| Compound | Symmetry | Theory | Result |
|---|---|---|---|
| CsVOF4 | Pnma | DFT-r2SCAN | average Bader volume of Cs 35.6 Å^3; average Bader volume of V 6.3 Å^3; average Bader volume of O 18.3 Å^3; average Bader volume of F 15.3 Å^3 |
| Zr4CuAu | P4/mmm | DFT-r2SCAN | average Bader volume of Zr 18.4 Å^3; average Bader volume of Cu 20.0 Å^3; average Bader volume of Au 25.4 Å^3 |
| EuIr4In2Ge4 | I-42m | DFT-r2SCAN | average Bader volume of Eu 19.6 Å^3; average Bader volume of Ir 21.6 Å^3; average Bader volume of In 19.0 Å^3; average Bader volume of Ge 16.5 Å^3 |
| Cs₃La₂NpTe₆ | C2/m | r2SCAN+rVV10 | average Bader volume of Cs 41.0 Å^3; average Bader volume of La 24.0 Å^3; average Bader volume of Np 24.5 Å^3; average Bader volume of Te 51.8 Å^3 |